Crystal & Space group & System & Functional & Result \\
\hline
Ni & - & -2.25% [110] uniaxial strain & EAM (force field) & E$_{strained}$ − E$_{unstrained}$ 4.230 meV/atom; uniaxial stress (+ tensile, − compressive) -5.829 GPa \\
ordered In$_{0.5}$Al$_{0.5}$P & P$\bar{4}$m2 & under biaxial strain of -1% in the (001) plane & CHGNet 0.3.0+D3(BJ) (machine-learned potential) & E$_{strained}$ − E$_{unstrained}$ 0.452 meV/atom; direction-averaged in-plane stress σ$_{ip}$ (positive for tension) -0.344 GPa \\
BiTlS$_{2}$ & R$\bar{3}$m & under biaxial strain of -0.75% in the (0001) plane & PET-OMat-S (machine-learned potential) & E$_{strained}$ − E$_{unstrained}$ 0.684 meV/atom; direction-averaged in-plane stress σ$_{ip}$ (positive for tension) -0.521 GPa \\
ordered W$_{0.5}$Mo$_{0.5}$O$_{3}$ & P2$_{1}$ & (001) in-plane biaxial strain of +2%, no out-of-plane cell relaxation & PBE & E$_{strained}$ − E$_{unstrained}$ 3.745 meV/atom; direction-averaged in-plane stress σ$_{ip}$ (positive for tension) 2.030 GPa \\